Computed values

According to HSE, an O-site vacancy (VO) in cubic O3Y2 [Ia-3, No. 206] (charge -1, spin 1/2, about C1 symmetry, nucleus: Y with 6 O at 2.24 to 2.38 Å, 3.9 Å from the atom with the most spin) (remark: hardly checked against measurements for such a metal; the orbital term is left out, and may be large; the isotropic part lacks core polarization) has a ⁸⁹Y hyperfine A-tensor eigenvalue of smallest magnitude of -8.47 MHz, an intermediate-magnitude principal value of the ⁸⁹Y hyperfine tensor of -9.45 MHz and an yttrium-89 principal hyperfine coupling of greatest magnitude of -14.2 MHz.